First-principles data

According to SCAN, tetragonal Zn2YSi2 (space group No. 123) has a mean atomic volume of 17.1 Å3/atom.

At the Stillinger-Weber (force field) level, rhombohedral ordered Cd0.8Hg0.2S0.2Se0.8 (space group No. 160) ((0001) in-plane biaxial strain of -0.8%) shows a mean atomic volume of 26.9 Å3/atom.

At the HSE06 level, HfSi2GeS8 (space group Cmm2) shows a mean atomic volume of 19.2 Å3/atom.

At the PBEsol+U level, Cd2ZnS2Se (space group Imm2) shows a mean atomic volume of 23.6 Å3/atom.

According to PET-OMat-S (machine-learned potential), orthorhombic TaW3Mo4 (space group No. 47) ((100) in-plane biaxial strain of +0.75%) has a mean atomic volume of 16.3 Å3/atom.

At the LDA level, B2 RhAl (space group No. 221) ((110) in-plane biaxial strain of -3%) shows a mean atomic volume of 12.4 Å3/atom.

At the HSE06+D3 level, hexagonal ordered GaTe0.5Se0.5 (space group No. 187) shows a mean atomic volume of 27.8 Å3/atom.

According to MS-B86bl, tetragonal ordered Mg0.5Cd0.5S0.5Se0.5 (space group No. 123) has a mean atomic volume of 20.9 Å3/atom.

At the HSE06 level, TiV3C2 (space group P3m1) shows a mean atomic volume of 11.0 Å3/atom.

According to PBEsol, Ge5S4Te (space group R-3m) has a mean atomic volume of 20.3 Å3/atom.

At the OFR2 level, orthorhombic ZnZrO3 (space group No. 62) shows a mean atomic volume of 11.4 Å3/atom.

According to LDA, orthorhombic SrMg2InGa (space group No. 42) has a mean atomic volume of 24.4 Å3/atom.

At the rVV10 level, trigonal VSSe (space group No. 156) shows a mean atomic volume of 19.4 Å3/atom.

According to PBEsol, Ti3VC3N (space group Amm2) has a mean atomic volume of 9.4 Å3/atom.

At the PBEsol level, orthorhombic ordered K0.25Rb0.75HPo (space group No. 44) shows a mean atomic volume of 31.9 Å3/atom.

According to MACE-MPA-0+D3(BJ) (machine-learned potential), KCdPO4 (space group I-4) has a mean atomic volume of 18.2 Å3/atom.

At the PBEsol+D3 level, Ca2PF (space group Pmmn) (+2% biaxial strain in the (001) plane) shows a mean atomic volume of 20.8 Å3/atom.

According to SCAN, rhombohedral GaAsO3 (space group No. 160) has a mean atomic volume of 12.4 Å3/atom.

At the SCAN level, cubic BaSrZrNbO6 (space group No. 216) shows a mean atomic volume of 14.1 Å3/atom.

At the r²SCAN level, trigonal RbScGeCl6 (space group No. 149) ((10-10) in-plane biaxial strain of -1.5%) shows a mean atomic volume of 31.1 Å3/atom.

According to r²SCAN-L, cubic SrYIr4 (space group No. 216) has a mean atomic volume of 18.7 Å3/atom.

According to HSE06, tetragonal Lu3Zn2Ga (space group No. 123) has a mean atomic volume of 21.5 Å3/atom.

According to PBEsol, tetragonal ZnInGaTe4 (space group No. 82) has a mean atomic volume of 31.1 Å3/atom.

According to HSE06, tetragonal Y2CuZnSb2O2 (space group No. 115) has a mean atomic volume of 19.1 Å3/atom.

At the optPBE-vdW level, hexagonal LaCuAs (space group No. 194) shows a mean atomic volume of 22.0 Å3/atom.

At the HSE06 level, tetragonal BaNbNO2 (space group No. 99) shows a mean atomic volume of 14.6 Å3/atom.

According to PBEsol, trigonal Fr2CaZnI6 (space group No. 164) has a mean atomic volume of 41.2 Å3/atom.

At the optPBE-vdW level, Sr3Ca3Pt3AgAu2 (space group C2) shows a mean atomic volume of 26.6 Å3/atom.

According to r²SCAN, Li2BiIO6 (space group Fm-3m) has a mean atomic volume of 14.0 Å3/atom.

At the HISS level, tetragonal LaScPt2Zn (space group No. 119) shows a mean atomic volume of 20.9 Å3/atom.

According to r²SCAN, orthorhombic ordered In0.25Ga0.75P0.5Sb0.5 (space group No. 38) has a mean atomic volume of 25.8 Å3/atom.

According to LDA, tetragonal CoNiZn2 (space group No. 123) has a mean atomic volume of 11.0 Å3/atom.